DFT results

- CePd2Al3In5 (Cm): PBEsol electron spin polarization in an energy window around EF 53.24 %, maximum local spin moment 0.857 Bohr magnetons
- LaCuSb2O7Cl (P4/mmm), at 12 GPa: r2SCAN electron spin polarization in an energy window around EF -68.67 %, maximum local spin moment 0.686 Bohr magnetons